Crystal, Space group, Case, Functional, Remark, Result
VWAsP(010) slab, #31, 17.1 Å film, LDA, -, density of states within about 0.2 eV of the Fermi level 0.592 states/eV per atom
CrTiZrN3(110) slab, #107, 4.3 Å film, HSE12, -, net magnetic moment 0.54 μB per atom
CdAl4SbAs2PSe, #6, -, r2SCAN+D3(BJ), doubtful: it includes the strain energy of another functional's geometry, energy of mixing from CdAl4SbAs3Se and CdAl4SbP3Se in the Pm structure -0.608 meV/atom
SnTeS4, -, "neutral Te(S) (next to 1 Sn and 2 Te) in a sheet, 36-atom cell, from the pure elements", r2SCAN+SOC, -, formation energy 0.30 eV
Zr3SSe5, #8, -, HSE06+D3, -, lattice constant a 6.502 Å; lattice constant b 11.26 Å; lattice constant c 6.283 Å; density 5.058 g/cm³; mean distance to the nearest neighbour 2.624 Å; mean distance from Zr to its 6 nearest neighbours 2.662 Å
Sn4Zn4Te7Se, Cm, -, rev-vdW-DF2, -, formation energy -0.27 eV per atom
NbNi, #51, -, SG4, -, computed band gap 0.00 eV
La2AgGa2(100) slab, #127, 7.1 Å film, PBEsol, -, surface energy 1.09 J/m²
HfZr2S2Te4, Cm, -, rev-vdW-DF2, -, density of states within about 0.4 eV of the Fermi level 0.296 states/eV per atom
Hf2NiAl3, P63/mmc, "Zr substituting for Hf, 1 in 12", r2SCAN+rVV10, -, density of states within about 0.4 eV of the Fermi level 0.773 states/eV per atom
Ca4BiTe2Br, #139, "As(Bi), 1 in 5", PBEsol, -, substitution energy -0.88 eV
MgZn5O6, P2, "neutral Zn vacancy (site 3 of 3), 24-atom cell", HSE06, -, computed widest gap near the Fermi level 1.515 eV; computed gap between filled and empty levels 0.767 eV; net spin moment of the cell 1.999 μB; largest spin moment on one atom 0.423 μB
Ag9Cu, P2/m, -, PET-OMat-S (machine-learned potential), -, formation energy 0.03 eV per atom
K5LiSb2, R-3m, -, HSE06, -, computed band gap 1.11 eV
TiAgF6, #2, "neutral V(F) (site 1 of 3), 32-atom cell", r²SCAN, -, mean outward shift of the defect site's first shell of neighbours 0.093 Å; largest shift of a host atom 2.161 Å
Nb2PtSi2, #12, "Co(Pt), 1 in 6", HSE06, -, density of states within about 0.4 eV of the Fermi level 0.289 states/eV per atom
Sr2Au(001) slab, #58, 9.0 Å film, r²SCAN, -, work function 2.63 eV
NaLi2LaP2(11-20) slab, #164, 8.6 Å film, HSE06, -, surface energy 0.88 J/m²
Pt10PbGeP2, #139, -, HSE06, -, computed band gap 0.00 eV
TiN, -, "Cr(Ti), 1 in 16", HSE06, -, substitution energy 2.38 eV
VTe5, #63, "2D sheet, 2 layers", r2SCAN+D3(BJ), -, density of states within about 0.2 eV of the Fermi level 0.159 states/eV per atom; largest spin moment on one atom 1.611 μB
Y3Ag2Al, #164, -, r²SCAN, -, volume 23.9 Å³ per atom
Bi2Sb2Se3Te3, -, sheet, r²SCAN, -, lattice constant a 4.217 Å; lattice constant b 7.282 Å; height between the outermost atoms 7.664 Å
TiCoP(001) slab, #62, 13.5 Å film, OFR2, doubtful: it includes the strain energy of another functional's geometry, surface energy 2.82 J/m²
ordered Hg0.75Zn0.25S, -, "(010)-oriented film, about 8 Å thick (on the ordered crystal's own axes)", HSE06, -, ionization potential 6.25 eV
ScHfGa6, #123, -, r²SCAN, -, density of states within about 0.4 eV of the Fermi level 0.306 states/eV per atom
RhPt2Pd8(001) slab, #12, 5.9 Å film, SOGGA, -, density of states within about 0.2 eV of the Fermi level 2.168 states/eV per atom
FrCuF3, #140, "Au(Cu), 1 in 6", PBEsol, -, substitution energy 1.61 eV
BaZnInGa2(010) slab, #44, 11.3 Å film, PET-OMAD-S (machine-learned potential), -, surface energy 0.67 J/m²
Ta2Ni3, P4/nmm, -, EAM (force field), doubtful: it relaxed to a cell whose proportions differ from the given one's by over 8%, lowest optical phonon at the zone centre (negative if imaginary) 45.97 cm⁻¹
Co2NiAl3, #65, -, PBEsol, -, volume 11.4 Å³ per atom
ordered Sn0.4375Ge0.5625, #8, "neutral V(Sn) (site 4 of 7), 48-atom cell, Sn-rich", vdW-DF3-opt1, doubtful: it includes the strain energy of another functional's geometry, formation energy 1.84 eV